Calculated properties

crystal; case; functional; energy of zero-point vibrations [eV]
gaseous AlMe2(StBu)⁺; doublet, cation of: (tert-butanethiolato)dimethylaluminium; ωB97X-D3(BJ); 5.327